Formula	Symmetry	System	Functional	Result
scandium vanadium oxide (ScV$_{3}$O$_{9}$)	C2/c	-	r2SCAN+rVV10	volume 16.0 Å³/atom
KMoO3	Pm-3m	-	DFT-r2SCAN	largest atomic moment 0.08 μB; magnetisation 0.03 T; size of the spin polarisation at Fermi level 4 %
ThTe$_{2}$O$_{6}$	Pbcn	-	r2SCAN+rVV10	bulk modulus 77 GPa
HgSi$_{32}$C$_{32}$	P-3m1	-	DFT-r2SCAN	net magnetic moment 0.00 μB/atom
KNaNb2O4F4	Pnma	-	r2SCANh	calculated least direct gap 3.97 eV; density 3.77 g/cm³
B-niobium pentoxide	-	-	DFT-r2SCAN	lattice thermal conductivity in its best direction at 600 K by the Boltzmann equation in r2SCAN 4.58 W/(m K)
copper nickel oxide (CuNi$_{3}$O$_{7}$)	P-1	-	DFT-r2SCAN	shear modulus 39 GPa; Young's modulus 103 GPa
ZnGaAlGeN$_{4}$	I-4	temperature: 600, bands: hse06, carriers: holes, doping: 21	strained cells' stresses (r2SCAN)	longitudinal modulus, as AMSET was given it 349 GPa